Bi3SbTe6 (space group R-3m) / r2SCAN+rVV10 and r2SCAN / directionally averaged high-frequency permittivity 26.61